DFT results

* BaPtCu (#187): r2SCAN plasma energy ħω_p 4.06 eV, square root of the mean-square Fermi velocity 6.63 ×10⁵ m/s, figure of merit ρ$_{0λ}$ 19.9 ×10⁻¹⁶ Ω m², minimum plasma frequency 2.65 eV, largest principal plasma frequency 4.61 eV, ρλ along the most favorable axis 15.0 ×10⁻¹⁶ Ω m²
* VPd3 (Pmmn): r²SCAN + spin-orbit coupling magnetocrystalline anisotropy constant 0.67 MJ/m³, magnetocrystalline anisotropy energy 0.24 meV per magnetic atom
* Mn$_{2}$Ni$_{9}$In (#123): r2SCAN unscreened Drude plasma energy 5.04 eV, lowest bare plasma energy over all polarisations 4.75 eV, lowest plasmon frequency 11.19 eV, LSPR quality factor −ε′/ε″ (λ = 633 nm) 0.22, total solar absorptance of an opaque surface 36 %, daylight transmittance of a 10 nm film 19 %
* SrAg$_{2}$F$_{11}$ (#140): r2SCAN first-neighbor distance r(Ag–F) 1.91 Å, first-neighbor distance r(Sr–F) 2.51 Å
* Ba$_{2}$Ga$_{6}$O$_{11}$ (#58): r2SCAN energy above the convex hull 0.0 meV/atom, atomization energy per atom 5.12 eV per atom, theoretical density 5.59 g/cc
* Mn$_{3}$F$_{10}$ (#2): r²SCAN+U mean atoms-in-molecules (AIM) basin volume for Mn 7.4 Å^3, mean atoms-in-molecules (AIM) basin volume for F 14.7 Å^3
* Y$_{2}$MnSnO$_{6}$ (#146): r²SCAN+U elastic constant C$_{15}$ -1.0 GPa
* Ag$_{2}$HgSiSe$_{2}$S$_{2}$ (#42): r2SCAN Pugh's ductility index (B/G) 3.72, longitudinal sound velocity 3.64 km/s, transverse speed of sound 1.62 km/s, average elastic wave velocity v$_{m}$ 1.83 km/s, Debye temperature θ$_{D}$ 188 K, minimum lattice thermal conductivity 0.46 W m-1 K-1
* UPm6S12 (R-3): r²SCAN+rVV10 (remark: 4f levels left out) energy above the convex hull 76 meV/atom, theoretical density 5.10 g/cc, E$_{form}$ (SOC) -2.146 eV per atom
* InRhSbO$_{6}$ (#163): r2SCAN mean Bader effective charge Q$_{B}$ of In 2.06 e, mean Bader effective charge Q$_{B}$ of Rh 1.65 e, mean Bader effective charge Q$_{B}$ of Sb 3.04 e, mean Bader effective charge Q$_{B}$ of O -1.12 e
* LiNpI$_{6}$ (#162): r²SCAN+rVV10 conduction-band effective mass 1.90 m_e
* Hg1201 (#123): r²SCAN+U abs(m$_{spin}$) on Cu (SOC) 0.56 μ_B
* C10H10N2O3 (P-1): r²SCAN+rVV10 computed smallest valence-to-conduction band separation at the same k-point 2.54 eV
* CuScSnSeS$_{2}$ (#63): r2SCAN energy offset between the first and second valence bands 0.00 eV
* ZnPd$_{2}$AuO$_{6}$ (#65): r2SCAN mean atoms-in-molecules (AIM) basin volume for Zn 9.7 Å^3, mean atoms-in-molecules (AIM) basin volume for Pd 12.0 Å^3, mean atoms-in-molecules (AIM) basin volume for Au 16.7 Å^3, mean atoms-in-molecules (AIM) basin volume for O 10.6 Å^3
* potassium metathiosilicate (#12): r²SCAN+rVV10 mean atoms-in-molecules (AIM) basin volume for K 21.7 Å^3, mean atoms-in-molecules (AIM) basin volume for Si 5.9 Å^3, mean atoms-in-molecules (AIM) basin volume for S 36.6 Å^3
* Ti$_{5}$Ge$_{3}$O (#193): r2SCAN cell volume per atom 14.1 Å^3/atom
* nickel(III) phosphate (#14): HSE06 computed band gap 3.03 eV
* C6H8O4Zn (P2/c): HSE06 computed band gap 6.87 eV
* CsHg2InI4 (P1): r²SCAN+rVV10 energy above the convex hull 89 meV/atom, atomization energy per atom 2.04 eV per atom, theoretical density 5.60 g/cc, E$_{form}$ (SOC) -0.675 eV per atom
* LaCuW$_{2}$O$_{8}$ (#2): r²SCAN shifted to the HSE06 gap computed optical absorption onset relative to E$_{g}$ 0.10 eV, direct optical absorption onset E$_{onset}$ at 10 μm⁻¹ 2.86 eV, α at 589 nm (direct transitions only) 0.00 per μm, limiting efficiency of a 0.5-micrometre-thick solar cell based on the direct absorption spectrum 7.0 %
* Tl4YAc3Te8 (R-3m): r²SCAN+rVV10 cell volume per atom 38.4 Å^3/atom
* La$_{8}$SnBi$_{3}$Te$_{4}$ (#166): r²SCAN+rVV10 reflectivity at 450 nm 33 %, reflectivity at 550 nm 34 %, reflectivity at 633 nm 33 %, reflectivity at 650 nm 33 %
* AgTaS$_{3}$ (#63): r2SCAN imaginary dielectric function ε$_{2}$ (interband only) at 3 eV 9.6, imaginary dielectric function ε$_{2}$ (interband only) at 5 eV 12